{"compound": "fragmentation of gaseous AsH2(OH) into AsH2 and OH⁻ upon electron capture", "method": "CCSD(T)//ωB97X-D3(BJ)", "remark": "not checked against measurements", "thermodynamic threshold (T = 0 K) [eV]": 1.49}
{"compound": "electron-impact cracking of POI gas to PO⁺ + I + 2e⁻", "method": "ωB97M-V//ωB97X-D3(BJ)", "remark": "not checked against measurements", "thermodynamic threshold (T = 0 K) [eV]": 10.55}
{"compound": "the gas-phase dissociative ionization e⁻ + IrH2F → IrH2 + F⁺ + 2 e⁻", "method": "ωB97M-V//ωB97X-D3(BJ)", "remark": "not checked against measurements", "thermodynamic threshold (T = 0 K) [eV]": 21.49}
{"compound": "the gas-phase dissociative ionization e⁻ + SiH2F → SiH2 + F⁺ + 2 e⁻", "method": "r2SCAN-D4//ωB97X-D3(BJ)", "remark": "not checked against measurements", "thermodynamic threshold (T = 0 K) [eV]": 23.20}
{"compound": "dissociative (e,2e) reaction of gas-phase HfF3(NH3) leading to neutral HfF2(NH3) and the F⁺ ion", "method": "CCSD(T)//ωB97X-D3(BJ)", "remark": "not checked against measurements; the spin-orbit correction may lower a closed shell slightly too much", "thermodynamic threshold (T = 0 K) [eV]": 23.91}
{"compound": "the gas-phase dissociative electron attachment e⁻ + Rh(MeCp)(C2H4)2 → Rh(C2H4)2⁻ + MeCp", "method": "ωB97M-V//ωB97X-D3(BJ)", "remark": "not checked against measurements", "thermodynamic threshold (T = 0 K) [eV]": 2.41}
{"compound": "gas-phase dissociative ionization e⁻ + TiCl2(OEt) → TiCl2 + OEt⁺ (rearranged) + 2 e⁻", "method": "B2GP-PLYP-D3(BJ)//ωB97X-D3(BJ)", "remark": "not checked against measurements", "thermodynamic threshold (T = 0 K) [eV]": 10.91}
{"compound": "gas-phase dissociative ionization e⁻ + WF6(NHMe2) → WF5(NHMe2)⁺ + F + 2 e⁻", "method": "B2GP-PLYP-D3(BJ)//ωB97X-D3(BJ)", "remark": "not checked against measurements", "thermodynamic threshold (T = 0 K) [eV]": 11.66}
{"compound": "gas-phase dissociative ionization e⁻ + ZrF(NMe2) → ZrF⁺ + NMe2 + 2 e⁻", "method": "ωB97M-V//ωB97X-D3(BJ)", "remark": "not checked against measurements; a ground state's spin is unsure", "thermodynamic threshold (T = 0 K) [eV]": 10.43}
{"compound": "gas-phase ion-pair formation e⁻ + Hf(NMe2)(OH) → Hf(NMe2)⁺ + OH⁻ + e⁻", "method": "PBE0-D3(BJ)//ωB97X-D3(BJ)", "remark": "not checked against measurements", "thermodynamic threshold (T = 0 K) [eV]": 9.80}
{"compound": "the gas-phase dissociative ionization e⁻ + RuCl4 → RuCl3 + Cl⁺ + 2 e⁻", "method": "r2SCAN-D4//ωB97X-D3(BJ)", "remark": "not checked against measurements; a ground state's spin is unsure", "thermodynamic threshold (T = 0 K) [eV]": 15.64}
{"compound": "gas-phase dissociative ionization e⁻ + GaMe2I → GaMe2⁺ + I + 2 e⁻", "method": "CCSD(T)//ωB97X-D3(BJ)", "remark": "not checked against measurements", "thermodynamic threshold (T = 0 K) [eV]": 9.37}